compound	space group	functional	result	experiment
ZrV<sub>2</sub>H<sub>4</sub>	I4<sub>1</sub>/a, tetragonal	r2SCAN	volumetric mass density 5.64 g/cm^3; decomposition energy (negative if stable) 38 meV atom⁻¹; cohesive energy 3.86 eV atom⁻¹; DOS(E<sub>F</sub>) 0.46 per eV per atom	-
fcc scandium trihydride	-	r2SCAN	volumetric mass density 2.98 g/cm^3; decomposition energy (negative if stable) 114 meV atom⁻¹; cohesive energy 3.25 eV atom⁻¹; DOS(E<sub>F</sub>) 0.19 per eV per atom	-
Ca2H2Br	P-3m1	r2SCAN+rVV10	volumetric mass density 2.96 g/cm^3; decomposition energy (negative if stable) 1 meV atom⁻¹; cohesive energy 3.26 eV atom⁻¹; DOS(E<sub>F</sub>) 0.24 per eV per atom	-
KCuZrTe<sub>3</sub>	Cmcm, orthorhombic	r2SCAN+rVV10	volumetric mass density 5.53 g/cm^3; decomposition energy (negative if stable) -42 meV atom⁻¹; cohesive energy 4.04 eV atom⁻¹; DOS(E<sub>F</sub>) 0.05 per eV per atom	-
TiIrSi	Pnma	r2SCAN	volumetric mass density 10.27 g/cm^3; decomposition energy (negative if stable) -134 meV atom⁻¹; cohesive energy 6.56 eV atom⁻¹; DOS(E<sub>F</sub>) 0.75 per eV per atom	-
NbSeF<sub>3</sub>	R3m, rhombohedral	r2SCAN+D4	volumetric mass density 3.25 g/cm^3	-
LaMg<sub>2</sub>NiIn<sub>2</sub>	Cmcm, orthorhombic	r2SCAN	volumetric mass density 5.82 g/cm^3; cohesive energy 3.14 eV atom⁻¹; DOS(E<sub>F</sub>) 0.54 per eV per atom	-
Na<sub>2</sub>CdS<sub>2</sub>	P-3m1, trigonal	r2SCAN	volumetric mass density 3.48 g/cm^3; decomposition energy (negative if stable) 129 meV atom⁻¹; cohesive energy 2.81 eV atom⁻¹	-
ThSi2-type yttrium disilicide	-	r2SCAN	volumetric mass density 4.19 g/cm^3; decomposition energy (negative if stable) 78 meV atom⁻¹; cohesive energy 5.05 eV atom⁻¹; DOS(E<sub>F</sub>) 0.41 per eV per atom	density 4.39 g/cm³ (tetragonal, theoretical density)
Sr<sub>4</sub>Bi<sub>2</sub>O	I4mm, tetragonal	r2SCAN+rVV10	volumetric mass density 5.96 g/cm^3; decomposition energy (negative if stable) -73 meV atom⁻¹; cohesive energy 3.98 eV atom⁻¹	-
Na<sub>3</sub>Li<sub>2</sub>Bi<sub>4</sub>	I4/mmm, tetragonal	PBE	volumetric mass density 6.40 g/cm^3; decomposition energy (negative if stable) 10 meV atom⁻¹; cohesive energy 2.20 eV atom⁻¹; DOS(E<sub>F</sub>) 0.28 per eV per atom	-
Ba<sub>4</sub>Cu<sub>7</sub>Ge<sub>3</sub>P<sub>13</sub>	R3c, rhombohedral	r2SCAN	volumetric mass density 5.18 g/cm^3; decomposition energy (negative if stable) 2 meV atom⁻¹; cohesive energy 3.93 eV atom⁻¹; DOS(E<sub>F</sub>) 0.02 per eV per atom	-
InSb<sub>2</sub>O<sub>6</sub>	P-31m, trigonal	PBEsol	volumetric mass density 6.49 g/cm^3; DOS(E<sub>F</sub>) 0.14 per eV per atom	-
Th4Si3As	Pm-3m	r2SCAN	volumetric mass density 8.16 g/cm^3; decomposition energy (negative if stable) -6 meV atom⁻¹; cohesive energy 6.04 eV atom⁻¹; DOS(E<sub>F</sub>) 0.39 per eV per atom	-
Cu<sub>3</sub>NbTeSe<sub>3</sub>	R3m, rhombohedral	r2SCAN	volumetric mass density 5.69 g/cm^3; decomposition energy (negative if stable) -1 meV atom⁻¹; cohesive energy 4.04 eV atom⁻¹	-
α-zirconium nitride iodide	-	r2SCAN+rVV10	volumetric mass density 5.30 g/cm^3; decomposition energy (negative if stable) -130 meV atom⁻¹; cohesive energy 5.74 eV atom⁻¹	density 5.31 g/cm³ (FeOCl type, X-ray density, X-ray powder diffraction)
Sr<sub>2</sub>YVO<sub>6</sub>	P2<sub>1</sub>/c, monoclinic	r2SCAN	volumetric mass density 5.18 g/cm^3; decomposition energy (negative if stable) 115 meV atom⁻¹; cohesive energy 6.13 eV atom⁻¹	-
CsBi<sub>2</sub>ClF<sub>6</sub>	C2/m, monoclinic	r2SCAN+rVV10	volumetric mass density 6.40 g/cm^3; decomposition energy (negative if stable) 43 meV atom⁻¹; cohesive energy 3.82 eV atom⁻¹	-
B31 rhodium silicide	-	PBEsol	volumetric mass density 8.06 g/cm^3; DOS(E<sub>F</sub>) 0.28 per eV per atom	density 8.071 g/cm³ (MnP type, X-ray density)
PdCd2	P4/mmm	r2SCAN	volumetric mass density 8.51 g/cm^3; DOS(E<sub>F</sub>) 0.45 per eV per atom	-
HfZr<sub>2</sub>N<sub>3</sub>	R-3m, rhombohedral	r2SCAN	volumetric mass density 9.34 g/cm^3; decomposition energy (negative if stable) 32 meV atom⁻¹; cohesive energy 7.28 eV atom⁻¹; DOS(E<sub>F</sub>) 0.37 per eV per atom	-
Li<sub>2</sub>Pt<sub>2</sub>B	Pbam, orthorhombic	r2SCAN	volumetric mass density 10.19 g/cm^3; decomposition energy (negative if stable) -81 meV atom⁻¹; cohesive energy 4.77 eV atom⁻¹; DOS(E<sub>F</sub>) 0.18 per eV per atom	-
BiBO3	Pnma	r2SCAN	volumetric mass density 7.38 g/cm^3; cohesive energy 5.34 eV atom⁻¹	-
LiIrZnAl	F-43m, cubic	PBEsol	volumetric mass density 9.08 g/cm^3; DOS(E<sub>F</sub>) 0.32 per eV per atom	-